First-principles data

compound; symmetry; case; method; remark; result; experimental value
HfVTi2O8; Cmm2; -; PET-OMat-S (machine-learned potential); -; wavenumber of the lowest-lying optical phonon at the Brillouin zone centre (negative if imaginary) -77.82 cm⁻¹; -
Co2FeAl; Fm-3m; -; DFT (PBE); -; magnetic moment per atom 1.25 μ_B/atom; saturation moment per atom = 1.3 μB (Heusler)
GaAlN2; P3m1; -; DFT (PBE); without LO-TO splitting; highest Γ-point phonon frequency 752 cm⁻¹; -
PbO; -; sheet, +6% uniaxial strain in its plane, at right angles to a shortest lattice vector, other dimensions held; DFT (PBE); -; EA 2.23 eV; -
AuPdIn; P63/mmc; -; DFT (PBEsol); -; volume per atom 17.2 A^3/atom; -
Sc2InN3; Immm; -; DFT (PBE); -; "a-axis lattice constant 3.250 Å; b lattice parameter 4.583 Å; c 9.675 Å; volumetric mass density 5.687 g/cm^3; average distance from each atom to its closest neighbor 2.244 Å; min. In–1NN distance 2.291 Å"; -
ZrMo2N3; C2/m; -; DFT (PBE); -; volume per atom 10.8 A^3/atom; -
Hg4SSeTe2; R3m; -; DFT (PBE); doubtful; c 44.35 Å; -
NbNiAl2; I-4m2; ε_biax = -1.5% in the (001) plane; DFT (PBEsol); without LO-TO splitting; highest Γ-point phonon frequency 394 cm⁻¹; -
AlN (aluminum nitride); -; -; r2SCAN meta-GGA; -; calculated band gap 4.88 eV; band gap = 6.1 eV (wurtzite, 0 K)
Si4N4Cl3Br; -; free-standing 2D crystal; DFT (PBE); -; calculated band gap 2.78 eV; -
ferroelectric lithium niobate; -; under uniaxial strain of +1% in the [1-100] direction; PW91; -; calculated band gap 3.47 eV; unstrained LiNbO3 (R3c): band gap = 3.9 eV